PTa (I41md), freestanding 0.65-nm-thick (112)-oriented thin film, 6 atomic layers, unlike faces with the top one Ta-terminated, 300 K, current along [11-1] / PBEsol + non-self-consistent spin-orbit coupling on rescaled r2SCAN geometries (remark: not checked against measurements; functionals differ widely on its moments) / ballistic conductance per width 2.47 G₀/nm / ballistic conductance per cross-sectional area 0.295 ×10¹⁵ S/m² / ratio to the bulk's ballistic conductance per area 12.5 / ratio to the bulk's conductivity (at the same constant relaxation time) 7.05
MoP (P-6m2), freestanding 0.8-nm-thick (0001)-oriented thin film, 5 atomic layers, both faces Mo-terminated, with 5.5 H atoms/nm² adsorbed in an ordered layer on the top face, 300 K, current along [11-20] / PBEsol on rescaled r2SCAN geometries (remark: not checked against measurements; functionals differ widely on its moments) / ballistic conductance per width 7.87 G₀/nm / ballistic conductance per cross-sectional area 0.772 ×10¹⁵ S/m² / ratio to the bulk's ballistic conductance per area 1.23 / ratio to the bulk's conductivity (at the same constant relaxation time) 0.465 / ratio to the clean film's ballistic conductance (along the same crystal direction) 0.744
NbP (I41md), freestanding 1.09-nm-thick (112)-oriented thin film, 10 atomic layers, unlike faces with the top one Nb-terminated, 300 K, current along [11-1] / RPBE on rescaled r2SCAN geometries (remark: not checked against measurements; functionals differ widely on its moments) / ballistic conductance per width 2.30 G₀/nm / ballistic conductance per cross-sectional area 0.162 ×10¹⁵ S/m² / ratio to the bulk's ballistic conductance per area 4.39 / ratio to the bulk's conductivity (at the same constant relaxation time) 2.39
AlRh (Pm-3m), freestanding 0.45-nm-thick (100)-oriented thin film, 3 atomic layers, both faces Al-terminated, 300 K, current along [011] / r²SCAN (remark: not checked against measurements; the relaxation wasn't fully converged; magnetic here, unlike the bulk, perhaps spuriously; functionals differ widely on its moments) / ballistic conductance per width (Fermi level shifted by -0.2 eV) 4.93 G₀/nm / ballistic conductance per width (Fermi level shifted by -0.1 eV) 5.10 G₀/nm / ballistic conductance per width (Fermi level shifted by +0.1 eV) 5.39 G₀/nm / ballistic conductance per width (Fermi level shifted by +0.2 eV) 5.46 G₀/nm
SiTi (Pnma), freestanding 1.3-nm-thick (100)-oriented thin film, 16 atomic layers, both faces Ti-terminated and cut 0.86 Å above the next Si layer, 300 K, current along [010] / r²SCAN (remark: not checked against measurements; very sensitive to the Fermi level) / ballistic conductance per width 2.14 G₀/nm / ballistic conductance per cross-sectional area 0.127 ×10¹⁵ S/m² / ratio to the bulk's ballistic conductance per area 0.507 / ratio to the bulk's conductivity (at the same constant relaxation time) 0.247
AlPt (P213), freestanding 1.22-nm-thick (100)-oriented thin film, 10 atomic layers, both faces Al/Pt-terminated and cut 0.92 Å above the next Al/Pt layer, 300 K, current along the more conductive in-plane <100> axis / PBEsol + non-self-consistent spin-orbit coupling on rescaled r2SCAN geometries (remark: not checked against measurements) / ballistic conductance per width (Fermi level shifted by -0.2 eV) 4.44 G₀/nm / ballistic conductance per width (Fermi level shifted by -0.1 eV) 4.66 G₀/nm / ballistic conductance per width (Fermi level shifted by +0.1 eV) 5.02 G₀/nm / ballistic conductance per width (Fermi level shifted by +0.2 eV) 5.35 G₀/nm
Al3Sc (Pm-3m), freestanding 1.18-nm-thick (111)-oriented thin film, 5 atomic layers, with 3.5 O atoms/nm² adsorbed in an ordered layer on the top face, 300 K, current along [10-1] / r²SCAN (remark: not checked against measurements) / ballistic conductance per width 4.78 G₀/nm / ballistic conductance per cross-sectional area 0.314 ×10¹⁵ S/m² / ratio to the bulk's ballistic conductance per area 0.549 / ratio to the bulk's conductivity (at the same constant relaxation time) 0.257 / ratio to the clean film's ballistic conductance (along the same crystal direction) 0.923
Ir (Fm-3m), freestanding 0.67-nm-thick (111)-oriented thin film, 3 atomic layers, with 7.8 F atoms/nm² adsorbed in an ordered layer on the top face, 300 K, current along [1-21] / RPBE on rescaled r2SCAN geometries (remark: not checked against measurements) / ballistic conductance per width 14.1 G₀/nm / ballistic conductance per cross-sectional area 1.63 ×10¹⁵ S/m² / ratio to the bulk's ballistic conductance per area 0.824 / ratio to the bulk's conductivity (at the same constant relaxation time) 0.643 / ratio to the clean film's ballistic conductance (along the same crystal direction) 0.807